First-principles data

## Co₂Ag₂Cu [#107]
hybrid DFT (HSE06) results
theoretical VBM–CBM gap: 0.00 eV

## C₁₈H₁₆O₂ [#14]
DFT (LDA) results
remark: doubtful: it includes the strain energy of another functional's geometry
ΔHf: -0.18 eV/atom

## Gd₃S₂F₄ [#139], -1.5% strain applied along the [001] axis
DFT (r2SCAN) results
theoretical VBM–CBM gap: 0.00 eV

## U₂Fe₂Ga [#127]
PET-OMat-S (machine-learned potential) results
minimum optical phonon frequency ω_min at the Γ point (imaginary modes negative): 21.65 cm^-1

## Ge₈H₂₆Al₂N₄ [#2]
r²SCAN+rVV10 results
CBM effective mass: 0.56 m₀

## Co₃Al₄ [#139], biaxially strained by +1.5% in the (001) plane, cell otherwise fixed
hybrid DFT (HSE06) results
theoretical VBM–CBM gap: 0.00 eV

## CoAg₄Al₃ [#160], AFM, alternating (0001) planes
N12 results
magnetic moment: 0.00 μB per atom

## Ti2Se3Te [P-6m2]
HSEsol results
mean density of states in a window of roughly ±0.4 eV centred on EF: 0.282 states/eV per atom

## SrGeTe₂ [#123]
r²SCAN+SOC results
hole effective mass mh* harmonically averaged over directions: 0.401 m₀

## Sr2Pt4Ga3Al [P-4m2], +2% uniaxial strain along [001]
DFT (PBEsol) results
volume: 19.2 A^3/atom

## VSnPtS₆ [#156]
HSE12s results
magnetic moment: 0.11 μB per atom

## Zr₆MnSn₂ [#189], under 6 GPa pressure
DFT (r2SCAN) results
volume: 20.5 A^3/atom

## In₃GaP₃As [#8], lattice fixed to that of In₃GaP₃Sb
DFT (r2SCAN) results
mean nearest-neighbor separation: 2.525 Å
mean distance between the arsenic site and the 4 closest atoms: 2.642 Å

## CoNiPt₂ [#187]
DFT (r2SCAN) results
elastic modulus C33: 358.3 GPa
elastic modulus C44: 68.49 GPa
largest local magnetic moment (spin contribution): 2.147 Bohr magnetons
Poisson's ratio (Hill): 0.337
aggregate compressional wave velocity VP: 4.650 km/s
vt (polycrystal): 2.303 km/s

## InAl4AsSb4 [I-4], at 1 GPa
DFT (PBEsol) results
hole effective mass mh* harmonically averaged over directions: 0.180 m₀
Voigt–Reuss–Hill shear modulus: 28.78 GPa
E_Hill: 74.25 GPa
elastic modulus C11: 91.13 GPa
elastic modulus C12: 39.62 GPa

## Cr₃Ge [#225], +1% (111) biaxial strain
TASK results
magnetic moment: 0.73 μB per atom